1. unsupported 8-cation-layer HfO2 (100) slab cleaved from the tetragonal P42/nmc phase, indices for (a, b, c) = (3.6, 3.6, 5.2) Å, 3 H2O(ads) per 37 Å² on each side: one-shot HSE06 on r2SCAN+rVV10 orbitals and geometries (remark: not checked against measurements; it may have no barrier to the lower form; some molecules are loosely bound and turn easily; sensitive to the arrangement of H; only metastable; the k-mesh can miss a band edge) electron affinity (from the bulk band edge, mean of both faces) 0.93 eV